First-principles data

We ran RPBE//rev-vdW-DF2 on the elementary step H₂* → 2H* on Ir(111) in the presence of 7.8 NH* per nm² (in-plane cell area 1.03 nm²) (remark: the layer rearranges into a lower form than its reference; the layer has a lower arrangement that the search missed; the barrier may be too high, as the path starts above the reactants' lowest state; counts from the reactant's rearranged layer; the top may be too high, as its layer is in a higher form than the reactant's; the saddle is mainly another motion than the bond's breaking) and found that its E_a from the adsorbed reactant is 0.60 eV.

We ran rev-vdW-DF2 on the reaction CH3CH(CH3)OH* → CH3CH(CH3)O* + H* on Mo(110) precovered with 2.3 acac per nm² (1.75 nm² cell, acac: acetylacetonate) (remark: this method missed its lab check on clean surfaces' barriers; the layer has a lower arrangement that the search missed) and found that its E_a from the adsorbed reactant is 0.20 eV.

When the reaction Ru(Me-amd)2(CO)2* → Ru(CH3NC(CH3)NCH2)(Me-amd)(CO)2* + H* on Ru(0001) precovered with 4.4 C2H5 per nm² (1.59 nm² cell, Me-amd: N,N'-dimethylacetamidinate) is calculated with r²SCAN+rVV10//rev-vdW-DF2 (remark: the same calculation in rev-vdW-DF2 missed its lab check on clean surfaces' barriers; the layer rearranges into a higher form than its reference, and a lower one may exist; the search may have missed a lower arrangement of the layer), the E_a from the adsorbed reactant is 0.53 eV and the E_TS − E(gas-phase reactant) is -2.02 eV.

We ran optB88-vdW//rev-vdW-DF2 on the reaction Al(C2H5)(Cp)* → Al(C2H5)* + (Cp)* on Al/Ru-terminated RuAl(110) (remark: the same calculation in rev-vdW-DF2 missed its lab check; an adsorbate's ring lies on the surface, and has nearly left its metal) and found that its E_a from the adsorbed reactant is 0.13 eV.

We ran rev-vdW-DF2 on the reaction Rh(EtCp)(chd)* → Rh(EtCp)* + chd* on Rh(111) precovered with 10.2 H per nm² (1.57 nm² cell, chd: 1,3-cyclohexadiene) (remark: this method missed its lab check on clean surfaces' barriers; DFT didn't follow the whole path) and found that its E_a from the adsorbed reactant is 2.23 eV and its E_TS − E(gas-phase reactant) is 0.95 eV.